Computed values

| Compound | Space group | Case | Method | Remark | Result |
|---|---|---|---|---|---|
| orthorhombic NaCN4H3O | Pmma, No. 51 | free-standing 2D crystal, 1-layer-thick film | r2SCAN+D3(BJ) | - | ionisation energy 6.74 eV |
| monoclinic In4BaSb2(0 1 0) slab | C2/m, No. 12 | 7.6-Å-thick slab | HSE06 | doubtful: it includes the strain energy of another functional's geometry | surface formation energy 0.33 J m⁻² |
| tetragonal BiPd4BaP2 | P4/mmm, No. 123 | Pb-on-Bi substitution, site fraction 1/4 | HSE06 | - | average DOS within approximately ±0.4 eV of the Fermi level 0.478 states/eV per atom |
| NiAg2Cu4 | I4mm | neutral Ni-on-Cu antisite (next to 12 Cu and 1 Ni), 35-atom cell | optPBE-vdW | - | average DOS within approximately ±0.4 eV of the Fermi level 0.476 states/eV per atom |